{"formula": "BeZn2S3", "sg": "P3m1, #156", "case": "In atom occupying a Zn lattice site (In_{Zn}) (site 2 of 2), 12.5% In doping", "xc": "r2SCANh", "remark": "doubtful", "total magnetic moment per cell [μ_B]": 0.500, "largest on-site spin moment [μ_B]": 0.141}
{"formula": "Sc4YN5", "sg": "C2/m", "case": "neutral Sc vacancy (site 2 of 2), 50-atom cell", "xc": "r2SCAN+D3(BJ)", "largest on-site spin moment [μ_B]": 0.418}
{"formula": "GaAlO3", "sg": "R32", "case": "Pb substituting for Al, 1 in 8", "xc": "DFT-PBE", "ΔE_sub [eV]": 7.53}
{"formula": "ordered CaTe0.75Se0.25", "sg": "Pm-3m, #221", "case": "neutral Se vacancy defect (Vac_{Se}), simulation box of 32 atoms", "xc": "DFT-PBEsol", "mean outward relaxation of the nearest neighbours around the defect [Å]": 0.219, "maximum displacement of a host atom from its unrelaxed position [Å]": 0.219}
{"formula": "MnFeTe2", "sg": "P-3m1", "case": "(11-20) surface, 4.1 Å film", "xc": "DFT-PBEsol", "WF [eV]": 4.54}
{"formula": "Mg2Zn4S3Te3", "sg": "Cm, #8", "xc": "DFT (r2SCAN)", "calculated Eg [eV]": 1.24}
{"formula": "AuCuSn2", "sg": "P-3m1, #164", "case": "(10-10) surface plane, slab thickness = 7.3 Å", "xc": "optB88-vdW", "WF [eV]": 4.22}
{"formula": "In2BiTe3", "sg": "P-3m1, #164", "case": "(10-10) surface plane, slab thickness = 15.3 Å", "xc": "MACE-MPA-0 (machine-learned potential)", "surface energy [J m⁻²]": 0.21}
{"formula": "Hf2ZrSe3Te3", "case": "As substituting for Te (site 1 of 3) in a sheet, 16.7% As", "xc": "DFT (r2SCAN)", "WF [eV]": 5.47}
{"formula": "AuIn", "sg": "P4/mmm, #123", "case": "(110) surface plane, slab thickness = 7.8 Å", "xc": "DFT-PBEsol", "WF [eV]": 4.45}
{"formula": "Si2GeO6", "sg": "C2", "case": "Al substituting for Ge, 1 in 4", "xc": "DFT-PBE", "ΔE_sub [eV]": -1.28}
{"formula": "InGaZnO4", "sg": "R3m, #160", "case": "(11-20) surface plane, slab thickness = 5.0 Å", "xc": "DFT-PBEsol", "average nearest-neighbor distance ⟨dNN⟩ [Å]": 1.936, "separation of the film's two opposite outermost atomic planes [Å]": 3.555}